Simulation summary

Task: estimate the revTPSS result for tetragonal WRuAg₂ (I4̄m2) (remark: doubtful: it includes the strain energy of another functional's geometry).
Answer: enthalpy of formation 0.57 eV atom⁻¹

Q: What does DFT (PBEsol) give for monoclinic Cu₂Al₂Te₃S (C2)?
A: The mh* (harmonic average over directions) is 0.287 mₑ.

Q: What does DFT (PBEsol) give for triclinic KSeO₄ (P1̄)?
A: The bulk modulus B is 17 GPa.

Task: estimate the DFT (PBEsol) result for VO2 (Pnnm) (on the lattice of MnO2).
Answer: density of states within about 0.2 eV of the Fermi energy 0.499 states/eV per atom, spin polarization near EF 88.61 % and maximum spin magnetic moment on a single atom 0.781 μB

Task: estimate the DFT (r2SCAN) result for γ-TiAl (uniaxial strain ∥ [001]: -1%) (remark: without LO-TO splitting).
Answer: highest phonon wavenumber at q = 0 (without LO–TO splitting) 320 cm^-1

Task: estimate the hybrid DFT (HSE06) result for cubic Hf₃InN (Pm3̄m) (at the lattice parameters of Ti₃InN).
Answer: softest optical mode frequency at q = 0 (negative if unstable) -45.06 cm^-1

Q: What does DFT (r2SCAN) give for tetragonal Zr₂Ge (I4/mcm) (remark: without LO-TO splitting)?
A: The highest phonon wavenumber at q = 0 (without LO–TO splitting) is 258 cm^-1.

Q: What does DFT (PBEsol) give for In7P3AsSb3 (R3m)?
A: The bulk modulus B is 52 GPa.

Task: estimate the r2SCAN+rVV10 result for trigonal MnRu₃Ga₂ (P3̄m1).
Answer: enthalpy of formation -0.35 eV atom⁻¹

Task: estimate the DFT (r2SCAN) result for rhombohedral ordered Sn₀.₃₇₅Si₀.₆₂₅ (R3m) (at 2 gigapascals) (remark: without LO-TO splitting).
Answer: highest phonon wavenumber at q = 0 (without LO–TO splitting) 478 cm^-1

Task: estimate the DFT (PBEsol) result for rhombohedral SnGeSeTe (R3m) (at 0.5 gigapascals).
Answer: softest optical mode frequency at q = 0 (negative if unstable) 67.91 cm^-1, mean κ_lat (T = 300 K) 2.224 W m-1 K-1, lattice thermal conductivity perpendicular to the c axis at 300 K 2.329 W m-1 K-1, c-axis lattice thermal conductivity at 300 K 2.013 W m-1 K-1 and κl,avg (300 K, no isotope scattering) 2.254 W m-1 K-1

Q: What does DFT (PBEsol) give for Ti3AlCo4 (Im-3m)?
A: The Poisson's ratio (Hill) is 0.324, the polycrystalline longitudinal sound velocity is 6.435 km s⁻¹, the speed of sound (shear waves, polycrystal) is 3.283 km s⁻¹ and the Debye temperature from elastic constants is 473.9 K.

Task: estimate the HISS result for LaPdGe2Si (I4mm) (+2% biaxial strain in the (100) plane, other dimensions held).
Answer: density of states within about 0.2 eV of the Fermi energy 0.205 states/eV per atom and average in-plane stress (tensile positive) 4.431 GPa

Task: estimate the PET-OMat-S (machine-learned potential) result for Y3ScAu4 (P4/mmm).
Answer: atomic volume 22.4 Å³ per atom

Q: What does r2SCAN+SOC give for tetragonal ScZrV₂Sb₂ (I4mm)?
A: The enthalpy of formation is -0.59 eV atom⁻¹.

Q: What does HSEsol+SOC give for hexagonal LaNiSb (P6₃/mmc)?
A: The calculated band gap is 0.00 eV.

Task: estimate the DFT (PBEsol) result for orthorhombic MgGeAs₂ (Pna2₁).
Answer: bulk modulus B 56 GPa

Q: What does PBEsol+SOC give for tetragonal ZrAuAl₅ (P4/mmm)?
A: The density of states within about 0.2 eV of the Fermi energy is 0.454 states/eV per atom.

Q: What does DFT (PBEsol) give for monoclinic Cu₂HgSiSe₂Te₂ (C2)?
A: The enthalpy of formation is -0.17 eV atom⁻¹.

Q: What does DFT (PBEsol) give for tetragonal KCd₄Sb₃ (P4/mmm)?
A: The bulk modulus B is 25 GPa.

Task: estimate the r2SCAN+SOC result for cubic Nb₃Sb (Pm3̄n) (under biaxial strain of -1.2% in the (110) plane).
Answer: density of states within about 0.2 eV of the Fermi energy 0.524 states/eV per atom, E_strained − E_unstrained 5.130 meV atom⁻¹ and average in-plane stress (tensile positive) -3.777 GPa

Task: estimate the hybrid DFT (HSE06) result for tetragonal Hf₂VRu (P4/mmm) (remark: not the ground state).
Answer: calculated band gap 0.00 eV

Q: What does DD-RSH-CAM give for orthorhombic ordered Ge₀.₇₅Sn₀.₂₅O₂ (Pmmm)?
A: The calculated smallest direct gap is 4.708 eV.

Q: What does DFT (PBEsol) give for orthorhombic BaMg₂O₃ (Immm) (at 8 gigapascals)?
A: The softest optical mode frequency at q = 0 (negative if unstable) is 125.1 cm^-1, the average high-frequency dielectric constant is 3.882 and the zero-frequency electronic refractive index (directional average) is 1.970.

Task: estimate the rVV10 result for trigonal TiSSe (P3̄m1).
Answer: density of states within about 0.2 eV of the Fermi energy 0.258 states/eV per atom

Q: What does LAK give for orthorhombic K₄IBrCl₂F₄ (Amm2)?
A: The average electron effective mass is 1.21 mₑ.

Q: What does DFT (PBEsol) give for rhombohedral MgSiO₃ (R3c)?
A: The zero-frequency electronic refractive index (directional average) is 1.844 and the birefringence n∥ − n⊥ relative to the optic axis is 0.006.
In experiments on MgSiO3 (clinoenstatite), the refractive index is 1.654 (at 589 nm, single value for biaxial crystal). In experiments on MgSiO3 (enstatite, Pbca), the size of the birefringence is 0.009 (single crystal, at 589 nm, natural gem mineral).

Task: estimate the DFT (PBEsol) result for tetragonal LiMgBN₂ (I4̄m2) (remark: without LO-TO splitting).
Answer: highest phonon wavenumber at q = 0 (without LO–TO splitting) 1705 cm^-1

Q: What does DFT (r2SCAN) give for monoclinic Sr₅MgS₆ (C2/m)?
A: The atomic volume is 26.0 Å³ per atom.

Task: estimate the DFT (r2SCAN) result for monoclinic Sc₄PTe₄ (C2/m) (remark: without LO-TO splitting).
Answer: highest phonon wavenumber at q = 0 (without LO–TO splitting) 291 cm^-1

Q: What does DFT (PBEsol) give for monoclinic CsRbHOBr (Cm)?
A: The atomic volume is 28.0 Å³ per atom.

Q: What does Stillinger-Weber (force field) give for rhombohedral Cd₆S₅Se (R3m)?
A: The bulk modulus B is 60 GPa.